DFT results

- Y2Zr2N3 (C2/m), (31-1) surface: r2SCAN (remark: on (31−1), with the saddle 0.61 eV below the gas) H₂O dissociation barrier starting from the gas-phase molecule at the r2SCAN level 0.00 eV
- Li₂PdSb (F-43m), (111) face: r2SCAN (remark: on the second side of (111), with the saddle 0.28 eV below the gas) H₂O dissociation barrier starting from the gas-phase molecule at the r2SCAN level 0.00 eV
- Ti₅VC₄ (C2/m), (100) face: r2SCAN (remark: on (100), with the saddle 0.22 eV below the gas) H₂O dissociation barrier starting from the gas-phase molecule at the r2SCAN level 0.00 eV
- Ti₃InN (Pm-3m), (100) face: r2SCAN (remark: on the Ti2N side of (100), with the saddle 0.34 eV below the gas) H₂O dissociation barrier starting from the gas-phase molecule at the r2SCAN level 0.00 eV